formula; space group; case; method; remark; result
wurtzite GaN; P6_3mc, hexagonal; substitutional beryllium on the gallium site neighboring substitutional oxygen on the nitrogen site (Be_Ga–O_N), charge 0, C3v symmetry, local vibrational mode: the 2nd highest of 4, 2-fold degenerate, in a phonon gap; DFT (r2SCAN); its lab check passed, but had no case like this; harmonic ¹⁶O → ¹⁸O isotope shift for the defect O atom -19.0 cm⁻¹
pristine Cu(111); -; reaction Ru(chd)(CO)3 → Ru(chd)(CO)2* + CO* (Ru(chd)(CO)3 = tricarbonyl(1,3-cyclohexadiene)ruthenium), in-plane cell area 0.88 nm²; rev-vdW-DF2//r²SCAN+rVV10; not checked against measurements; reaction energy before product desorption, relative to the separated reactants -1.16 eV
cleavage of the Si–O bond in the Hf silicate model cluster Si(OH)3-OHf(OH)3 by aqueous HF2⁻; -; 1 M etchant, 3 more waters treated explicitly, associative channel; ωB97M-V/SMD//B3LYP-D4; "this method missed its lab check; the metal has fewer neighbors than in many solids, so may react far more easily than its film; the metal may hold too few waters; forms with a further bridge, which can be much lower, were left out"; "gas-phase electronic energy term in the Gibbs free energy barrier ΔG‡ at 25 °C 66.6 kJ/mol; implicit solvation term in ΔG‡ (25 °C) -4.4 kJ/mol; ΔZPE‡ at 25 °C -10.0 kJ/mol; thermal correction to ΔH‡ at 25 °C (ZPE not included) 1.1 kJ/mol; entropic barrier −TΔS‡ at 25 °C -1.9 kJ/mol"
the reaction CHC(CH)N* → CHCCH* + N* on Si-terminated CoSi2(111) precovered with 16.1 Si per nm²; -; 1.12 nm² cell; harmonic transition-state theory on rev-vdW-DF2; this method missed its lab check on clean surfaces' barriers; "lg(k_fwd/s⁻¹) at 200 °C 3.8; lg(k_fwd/s⁻¹) at 300 °C 5.5; lg(k_fwd/s⁻¹) at 400 °C 6.7"
monoclinic HfO2 (-111) surface after fluorination (18.3 × 10¹⁴ F atoms/cm²); -; "O atom (bonded to H and C, and to Hf of the surface; donating an H bond to F) of intact adsorbed EtOH, surface concentration Γ = 0.76 nm⁻²"; HSE06 ΔSCF on r²SCAN+rVV10 geometries; "its lab check passed, but had no case like this; the surface is metastable, as it has a lower form; a bond of the surface opens"; "O 1s core-level binding energy (CLBE, from the surface's pre-adsorption vacuum level, aligned to one measured peak) 539.83 eV; binding energy offset of the oxygen 1s photoemission peak from the substrate's own peak 1.88 eV"
beta-Si3N4; -; substitutional magnesium on the silicon site (Mg_Si), charge -2, defect conc. 1E20 cm-3, w/o free-carrier scattering; PBEsol (partly with r²SCAN force constants) + T-matrix and Boltzmann transport; "the same calculation in r2SCAN missed its lab check on dopants that give free carriers; the defect's scattering is probably a little low; this method makes the pure crystal's conductivity far too high"; "lattice thermal conductivity perpendicular to the c axis at 300 K 66.4 W/(m K); κph(300 K) along c 124 W/(m K)"
amorphous SiO2 with 4.1 OH groups/nm²; -; "C atom (in a molecule with no bond to the surface; bonded to H, O and 2 C) of intact adsorbed iPrOH, surface concentration Γ = 0.69 nm⁻²"; r²SCAN ΔSCF on r²SCAN+rVV10 geometries; "its lab check passed, but had no case like this; one small patch, and a learned potential made the glass; the surface is metastable, as it has a lower form"; C 1s core-level binding energy (CLBE, from the surface's pre-adsorption vacuum level, aligned to one measured peak) 292.06 eV
Σ41 (540)[001] symmetric tilt grain boundary in fcc Au; -; -; DFT (r2SCAN); "this method missed its lab check; may depend on the cell's size; sensitive to the k-points"; "γGB 0.249 J m-2; grain boundary expansion (excess volume per unit area) 0.18 Å"
transition state of the gas-phase ligand exchange Ru(C2H5)Cp(CO)2 + AlH3 → RuH(C2H5)(CO)2 + AlH2Cp; -; step 1 of 2 along the singlet reaction coordinate; ωB97X-D3(BJ); -; "Al–C separation for the bond created by the reaction 2.31 Å; Al-C Mayer bond order (bond formed by the reaction) 0.41"
wurtzite AlN alloyed with La at 33.3% of the cation sites; -; film orientation (0001), +1% biaxial strain, single quasi-random Al32La16N48 supercell, mono-domain; DFT (r2SCAN); the same calculation in r2SCAN+rVV10 missed its lab check; d33,eff of a clamped film along the film normal 5.17 pm/V
cubic Si; Fd-3m, cubic; (111)[11-2] shear at a constant hydrostatic pressure of 8 GPa, other stress components relaxed, stress and strain relative to the hydrostatic state; DFT (r2SCAN); on a k-mesh that may miss the band edges; "computed Eg at 0% strain in shear 0.66 eV; computed Eg at 1.4% strain in shear 0.52 eV; computed Eg at 3.5% strain in shear 0.31 eV; computed Eg at 7% strain in shear 0.00 eV; computed Eg at 10.5% strain in shear 0.00 eV; computed Eg at 14% strain in shear 0.00 eV"
bare Mo(110); -; "tetrakis(dimethylamido)hafnium adsorbed on a full inhibitor layer of butanethiol (bound by BuSH → C4H9S* + ½ H2; 5.9 per nm²), 1.54 nm² cell"; optB88-vdW//r²SCAN+rVV10; not checked against measurements; ΔE_ads for the molecularly adsorbed state (negative = stable) -0.81 eV
reaction AlH3I* + TaI4* → TaHI4* + AlH2I* on the Al-terminated Al3Ta(110) surface; -; -; harmonic transition-state theory on rev-vdW-DF2; this method missed its lab check on barriers; "log10 of the site-normalized forward rate constant in s⁻¹ at unit coverages, 200 °C 3.7; log10 of the site-normalized forward rate constant in s⁻¹ at unit coverages, 300 °C 5.4; log10 of the site-normalized forward rate constant in s⁻¹ at unit coverages, 400 °C 6.5; log10(k_rev/s⁻¹) at 300 °C, per site at unit coverages 5.5"
InGaZnO4 (amorphous); -; "13 O atoms (those within 4 Å of the defect) at an O vacancy (charge 0; the missing O was bonded to 1 In, 1 Ga and 2 Zn; nearest metals Ga at 1.7 Å, Zn at 1.8 Å, Zn at 2.3 Å, In at 2.4 Å and Zn at 3.2 Å)"; DFT (r2SCAN); "not checked against measurements; a learned potential made the glass"; average initial-state O 1s core-level binding energy shift relative to the same atoms in the defect-free structure -0.08 eV
*RhHF5 + *H → *RhF5 + *H2 on Rh(111); -; -; harmonic transition-state theory on optB88-vdW//rev-vdW-DF2; "the same calculation in rev-vdW-DF2 missed its lab check on barriers; only an estimate, as no saddle converged"; "log10 of the site-normalized forward rate constant in s⁻¹ at unit coverages, 200 °C 7.1; log10 of the site-normalized forward rate constant in s⁻¹ at unit coverages, 300 °C 8.2; log10 of the site-normalized forward rate constant in s⁻¹ at unit coverages, 400 °C 8.9; log10(k_rev/s⁻¹) at 300 °C, per site at unit coverages 3.9"
Cu2O(100) with 5.6 bridging OH per nm² (a model of copper's native oxide); -; "reaction [C4H12NSi]* + Ru(tmm)(CO)3 → [C4H12NSi]Ru(tmm)(CO)2* + CO (Ru(tmm)(CO)3 = tricarbonyl(trimethylenemethane)ruthenium) at a full inhibitor layer of bis(dimethylamino)dimethylsilane (bound by SiMe2(NMe2)2 + H* → SiC4H12N* + C2H7N; 1.4 per nm²), less one molecule per cell,, 1.43 nm² cell, gas at 10 Pa"; transition-state theory on r²SCAN+rVV10; "not checked against measurements; an unconfirmed saddle; with estimated vibrations"; "log10 of the prefactor of the reaction from the adsorbed state in s⁻¹ at 250 °C 13.0; log10 of the first-order rate constant for reaction of the adsorbed species, in s⁻¹, at 250 °C -8.6"